Simulation summary

Fe2CoNiB2 (Fmm2) | PET-OMat-S (machine-learned potential) | mean atomic volume 8.8 Å³ per atom
anti-K2NiF4-type Ca4Sb2O, (001) plane strained biaxially by -0.8% | GGA-PBEsol (remark: doubtful) | average ε∞ 10.15 | mean long-wavelength refractive index 3.186